Formula & Symmetry & Case & Theory & Remark & ¹⁷O A-tensor eigenvalue of smallest magnitude [MHz] & Oxygen-17 hyperfine interaction tensor eigenvalue with the middle absolute value [MHz] & Oxygen-17 hyperfine interaction tensor eigenvalue farthest from zero [MHz] & Core spin-polarisation contribution to A_iso(¹⁷O) [MHz] \\
\hline
monoclinic HfO2 & P21/c & Nb on Hf's site next to a vacancy of O, charge -2, spin 1/2, on the O site with 4 Hf at a mean 2.20 Å, about C1 symmetry, nucleus: O with 3 Hf at 2.12 to 2.15 Å and 1 Nb at 2.26 Å, 2.26 Å from the atom with the most spin & HSE & - & 0.93 & 2.96 & -9.53 & 1.69 \\
θ-Al2O3 & - & fluorine atom occupying an oxygen lattice site neighboring a fluorine atom occupying an oxygen lattice site, charge +1, spin 1/2, on the O site with 3 Al at a mean 1.83 Å and the O site with 3 Al at a mean 1.79 Å, about C1 symmetry, nucleus: O with 3 Al at 1.76 to 1.88 Å, 3.07 Å from the atom with the most spin & HSE & this charge is never the stable one & -28.0 & -28.1 & -40.9 & 2.84 \\